1. Y5Sc3Bi6As2 (space group R-3m): HSE06 hybrid DFT (remark: doubtful: it includes the strain energy of another functional's geometry) energy of formation -1.12 eV per atom
2. Hf2Co3Ni4 (space group C2/m, #12): optPBE-vdW (remark: doubtful: it includes the strain energy of another functional's geometry) energy of formation -0.39 eV per atom
3. LaCoInGaBi (space group P-1, #2), chemically ordered, P-1: HSE06 hybrid DFT (remark: doubtful: it includes the strain energy of another functional's geometry) energy of formation -0.27 eV per atom
4. BaNi2Sb2 (space group I4/mmm, #139): r2SCAN meta-GGA energy of formation -0.59 eV per atom
5. Li2ReO3 (space group R-3c, #167): r2SCAN meta-GGA (remark: not the ground state; doubtful) energy of formation -1.82 eV per atom
6. Hf3FeIr2 (space group P4/mmm, #123): MS0 (remark: doubtful: it includes the strain energy of another functional's geometry) energy of formation -0.75 eV per atom
7. MnFeSi2 (space group Fm-3m, #225): RPA@PBEsol (remark: doubtful: it includes the strain energy of another functional's geometry) energy of formation -0.25 eV per atom
8. KAg2AuS2 (space group C2/c, #15): MS-B86bl (remark: doubtful: it includes the strain energy of another functional's geometry) energy of formation -0.41 eV per atom